First-principles data

Task: estimate the r2SCAN+rVV10 result for RuCp2 adsorbed on bare β-Mo2N(001) (coverage 0.69 per nm², intact) (remark: partly dissociated, with a bond stretched by over 18%; the surface is metastable, as it has a lower form).
Answer: largest change in C-C bond length on adsorption 0.089 Å